At the PBEsol level, Hf2TaAlC4 (Pmmm, No. 47) shows a ρ_calc of 11.19 g/cc, an average nearest-neighbor distance of 2.229 Å, an a-axis lattice constant of 3.192 Å, a unit cell dimension b of 4.458 Å, a c of 6.395 Å and a mean distance d_avg of the 6 nearest atoms from the Ta site of 2.231 Å.
At the MACE-MPA-0+D3(BJ) (machine-learned potential) level, AlZn2SbSO5 (P1, No. 1) shows a lowest zone-center optical phonon frequency (negative if imaginary) of 82.55 cm⁻¹.
According to PBEsol, Mg4S3O5 (R3, No. 146) has a total (electronic + ionic) dielectric constant of 17.4.
According to PBEsol, SrLaAgGe (F-43m, No. 216) (remark: doubtful) has a N(E) within ~0.2 eV of EF of 0.441 states/eV per atom, a Fermi velocity averaged over the Fermi surface of 3.247 10⁵ m/s, an orientationally averaged unscreened plasma frequency of 2.633 eV and an orientation-averaged ρλ product of 44.49 10⁻¹⁶ Ω m².